Calculations on an N dangling bond (backed by two Si) near the interface of SiO2 on Si3N4 (model 2) (1.2 Å into the amorphous Si3N4 from interface 2) with r2SCAN meta-GGA (remark: one site in one model; shallow levels aren't counted) yield a q(E_F = E_VBM), a-Si3N4 of 0.00 e and an equilibrium defect charge in the n-type limit, E_F = E_C of amorphous Si3N4 of -1 e.